| compound | system | method | remark | shortest Si–Ga interatomic distance [Å] | k_stretch(Si–Ga) for the nearest Ga [eV/Å²] | Si–Ga distance to the 2nd nearest Ga atom [Å] | Si–Ga stretching force constant for the 2nd nearest Ga atom [eV/Å²] | interatomic distance r(Si–Ga) to the 3rd closest Ga atom [Å] | spring constant for stretching between silicon and the 3rd closest gallium atom [eV/Å²] |
|---|---|---|---|---|---|---|---|---|---|
| wurtzite GaN | Si_N defect, charge-neutral, 1 unpaired spin | PBEsol | from a small supercell, whose images affect the defect strongly | 2.21 | 13.3 | 2.21 | 12.1 | 2.22 | 11.2 |